Calculated properties

Q: What does WC give for Ti2CrRh (space group P4/mmm)?
A: The density of states within about 0.4 eV of the Fermi energy is 0.830 states/eV per atom.

Task: estimate the r²SCAN result for C substituting for N in La6In2N (space group Fm-3m) (1 in 4).
Answer: density of states within about 0.4 eV of the Fermi energy 0.924 states/eV per atom

Q: What does vdW-DF3-opt1 give for Pt2Ca5 (space group No. 15)?
A: The density of states within about 0.4 eV of the Fermi energy is 0.550 states/eV per atom.

Q: What does LDA give for scandium monogermanide (ScGe) (space group No. 63)?
A: The density of states within about 0.4 eV of the Fermi energy is 0.508 states/eV per atom.

Task: estimate the PBEsol result for a neutral native titanium interstitial (Ti_i) in TiNaCs2F6 (space group No. 225) (30-atom cell) (remark: doubtful).
Answer: density of states within about 0.4 eV of the Fermi energy 0.340 states/eV per atom and net magnetic moment of the simulation cell (spin only) 3.284 μB

Task: estimate the r²SCAN result for a neutral silver vacancy (VAg) in Al3CuAg (space group No. 107) (45-atom cell) (remark: doubtful).
Answer: density of states within about 0.4 eV of the Fermi energy 0.328 states/eV per atom

Task: estimate the PBEsol result for a gallium dopant on a titanium site (GaTi) in Ti3Se4 (space group No. 176) (8.33% Ga).
Answer: density of states within about 0.4 eV of the Fermi energy 0.632 states/eV per atom

Q: What does PBEsol give for a gold dopant on a platinum site (AuPt) (next to 4 Al, 4 Ni and 4 Pt) in Al2Ni3Pt4 (space group No. 12) (1 in 16)?
A: The density of states within about 0.4 eV of the Fermi energy is 0.987 states/eV per atom.

Task: estimate the LDA result for an iodine dopant on a tellurium site (ITe) in Y8GeTe3Se3 (space group No. 166) (1 in 6).
Answer: density of states within about 0.4 eV of the Fermi energy 0.474 states/eV per atom

Q: What does HSE06 give for a strontium dopant on a hafnium site (SrHf) in Hf2Ge (space group No. 140) (1 in 16)?
A: The density of states within about 0.4 eV of the Fermi energy is 0.421 states/eV per atom.

Q: What does r²SCAN give for a neutral hafnium antisite on the titanium site (HfTi) in Hf2TiCr2N5 (space group No. 166) (40-atom cell)?
A: The density of states within about 0.4 eV of the Fermi energy is 0.281 states/eV per atom, the spin polarization P close to the Fermi level is -1.52 %, the net magnetic moment of the simulation cell (spin only) is 22.02 μB and the maximum local spin moment is 2.495 μB.

Task: estimate the vdW-DF3-opt2 result for In substituting for Sn (site 1 of 2) in Ni8AgCu4Sn3 (space group Pmmm) (1 in 6).
Answer: density of states within about 0.4 eV of the Fermi energy 0.478 states/eV per atom

Task: estimate the mBEEF result for FeCo2Ni2 (space group I4mm).
Answer: density of states within about 0.4 eV of the Fermi energy 0.826 states/eV per atom, spin polarization P close to the Fermi level -65.08 % and maximum local spin moment 2.847 μB

Q: What does HSE06 give for a rubidium dopant on a barium site (RbBa) (14-fold site) in SnBa5Ge2 (space group No. 69) (1 in 20)?
A: The density of states within about 0.4 eV of the Fermi energy is 0.410 states/eV per atom.

Q: What does r²SCAN give for a hydrogen dopant on a nitrogen site (HN) in rock-salt manganese mononitride (1 in 16) (remark: not the ground state)?
A: The density of states within about 0.4 eV of the Fermi energy is 0.428 states/eV per atom, the spin polarization P close to the Fermi level is 28.44 %, the net magnetic moment of the simulation cell (spin only) is 58.22 μB and the maximum local spin moment is 3.497 μB.

Q: What does r²SCAN give for a magnesium dopant on a vanadium site (Mg_V) in corundum-type vanadium(III) oxide (space group No. 167) (1 in 16)?
A: The density of states within about 0.4 eV of the Fermi energy is 0.433 states/eV per atom, the spin polarization P close to the Fermi level is 99.33 %, the net magnetic moment of the simulation cell (spin only) is 29 μB and the maximum local spin moment is 1.686 μB.

Q: What does LDA give for a lead dopant on a tin site (PbSn) in SnPdF6 (space group No. 148) (1 in 4)?
A: The density of states within about 0.4 eV of the Fermi energy is 0.415 states/eV per atom.

Q: What does WC give for a cobalt dopant on a nickel site (CoNi) in Ni3PdLaB (space group No. 191) (1 in 18)?
A: The density of states within about 0.4 eV of the Fermi energy is 0.457 states/eV per atom.

Task: estimate the vdW-DF-cx result for CoPtO2 (space group No. 166).
Answer: density of states within about 0.4 eV of the Fermi energy 0.288 states/eV per atom

Q: What does LDA give for a neutral calcium antisite on the strontium site (CaSr) in IrCa2Sr (space group No. 63) (24-atom cell)?
A: The density of states within about 0.4 eV of the Fermi energy is 0.507 states/eV per atom.

Task: estimate the HSEsol result for a neutral interstitial hydrogen atom (H_i) in PdRuYSi2 (space group No. 119) (25-atom cell).
Answer: density of states within about 0.4 eV of the Fermi energy 0.299 states/eV per atom

Task: estimate the HSE06 result for ordered Hf1.5Zr1.5NbN4 (space group No. 12).
Answer: density of states within about 0.4 eV of the Fermi energy 0.264 states/eV per atom

Q: What does N12 give for Pb substituting for Sb in Sc6SbS4 (space group P21/m) (1 in 4)?
A: The density of states within about 0.4 eV of the Fermi energy is 0.659 states/eV per atom.

Task: estimate the LDA result for a neutral interstitial boron atom (B_i) in NiYGe (space group No. 62) (24-atom cell).
Answer: density of states within about 0.4 eV of the Fermi energy 0.532 states/eV per atom

Q: What does r²SCAN+rVV10 give for a neutral native yttrium interstitial (Y_i) in NiIrY2B2N2 (space group No. 115) (32-atom cell)?
A: The density of states within about 0.4 eV of the Fermi energy is 0.285 states/eV per atom.

Task: estimate the r²SCAN+rVV10 result for Mo4TaCN4 (space group No. 156).
Answer: density of states within about 0.4 eV of the Fermi energy 0.392 states/eV per atom

Task: estimate the r²SCAN+rVV10 result for a neutral tellurium vacancy (VTe) (site 1 of 3) in a sheet of PdPtTe3Se (24-atom cell).
Answer: density of states within about 0.4 eV of the Fermi energy 0.425 states/eV per atom

Q: What does HSE06 give for ordered Mo1.5W0.5Ru5Cu (space group No. 44)?
A: The density of states within about 0.4 eV of the Fermi energy is 0.555 states/eV per atom and the mixing energy relative to W2Ru5Cu and Mo2Ru5Cu in the Amm2 structure is 0.085 meV per atom.

Task: estimate the PBEsol result for an antimony dopant on a silicon site (SbSi) in Pt3SrSi2 (space group No. 191) (16.7% Sb).
Answer: density of states within about 0.4 eV of the Fermi energy 0.491 states/eV per atom

Task: estimate the HSE06 result for a neutral interstitial oxygen atom (O_i) in GaTi8C4 (space group No. 87) (26-atom cell).
Answer: density of states within about 0.4 eV of the Fermi energy 0.361 states/eV per atom

Q: What does r²SCAN+SOC give for a molybdenum dopant on a niobium site (MoNb) (next to 5 Nb and 3 W) in W3Nb4 (space group No. 166) (1 in 16)?
A: The density of states within about 0.4 eV of the Fermi energy is 0.769 states/eV per atom.

Task: estimate the PBEsol result for Mo4VTi7Zr4 (space group No. 12) (far pair) (remark: doubtful: the cells may differ in a second way, such as a distortion that only some of them made, so their differences needn't come from the stated change).
Answer: density of states within about 0.4 eV of the Fermi energy 1.341 states/eV per atom and pair interaction energy (negative = attractive) -0.060 eV